{"formula": "gas-phase reaction In(OEt)3 → In(OEt)2 + OEt", "xc": "a collision-limit estimate on PBE0-D3(BJ)", "remark": "not checked against measurements", "upper limit of log10 k∞ (k∞ in s⁻¹) at 200 °C": -9.0, "upper limit of log10 k∞ (k∞ in s⁻¹) at 300 °C": -3.9, "upper limit of log10 k∞ (k∞ in s⁻¹) at 400 °C": -0.3}
{"formula": "gas-phase reaction Ir(MeCp)(C2H4)2 → Ir(C2H4)2 + MeCp", "xc": "a collision-limit estimate on ωB97M(2)//PBE0-D3(BJ)", "remark": "not checked against measurements; far from the other functionals", "upper limit of log10 k∞ (k∞ in s⁻¹) at 200 °C": -23.1, "upper limit of log10 k∞ (k∞ in s⁻¹) at 300 °C": -15.5, "upper limit of log10 k∞ (k∞ in s⁻¹) at 400 °C": -10.1}
{"formula": "the gas-phase reaction BEtCl2 → BCl2 + Et", "xc": "a collision-limit estimate on r²SCAN-D4//PBE0-D3(BJ)", "remark": "not checked against measurements", "upper limit of log10 k∞ (k∞ in s⁻¹) at 200 °C": -23.6, "upper limit of log10 k∞ (k∞ in s⁻¹) at 300 °C": -16.0, "upper limit of log10 k∞ (k∞ in s⁻¹) at 400 °C": -10.7}
{"formula": "the gas-phase reaction [Mg(OtBu)2]2 → 2 Mg(OtBu)2", "xc": "a collision-limit estimate on ωB97M(2)//PBE0-D3(BJ)", "remark": "not checked against measurements", "upper limit of log10 k∞ (k∞ in s⁻¹) at 200 °C": -13.2, "upper limit of log10 k∞ (k∞ in s⁻¹) at 300 °C": -7.4, "upper limit of log10 k∞ (k∞ in s⁻¹) at 400 °C": -3.4}
{"formula": "gas-phase reaction [Ti(NCO)4]2 → 2 Ti(NCO)4", "xc": "a collision-limit estimate on PBE0-D3(BJ)", "remark": "not checked against measurements; at the collision or kT/h limit", "upper limit of log10 k∞ (k∞ in s⁻¹) at 200 °C": 13.0, "upper limit of log10 k∞ (k∞ in s⁻¹) at 300 °C": 13.1}
{"formula": "gas-phase reaction [AlMe2(SMe)]2 → 2 AlMe2(SMe)", "xc": "a collision-limit estimate on CCSD(T)//PBE0-D3(BJ)", "remark": "not checked against measurements", "upper limit of log10 k∞ (k∞ in s⁻¹) at 200 °C": 2.1, "upper limit of log10 k∞ (k∞ in s⁻¹) at 300 °C": 5.4, "upper limit of log10 k∞ (k∞ in s⁻¹) at 400 °C": 7.7}
{"formula": "gas-phase reaction [Ga(OMe)]2 → 2 Ga(OMe)", "xc": "a collision-limit estimate on PBE0-D3(BJ)", "remark": "not checked against measurements", "upper limit of log10 k∞ (k∞ in s⁻¹) at 200 °C": 5.2, "upper limit of log10 k∞ (k∞ in s⁻¹) at 300 °C": 7.5, "upper limit of log10 k∞ (k∞ in s⁻¹) at 400 °C": 9.0}
{"formula": "gas-phase reaction [Ti(SMe)4]2 → 2 Ti(SMe)4", "xc": "a collision-limit estimate on PBE0-D3(BJ)", "remark": "not checked against measurements", "upper limit of log10 k∞ (k∞ in s⁻¹) at 200 °C": 6.6, "upper limit of log10 k∞ (k∞ in s⁻¹) at 300 °C": 9.1, "upper limit of log10 k∞ (k∞ in s⁻¹) at 400 °C": 10.8}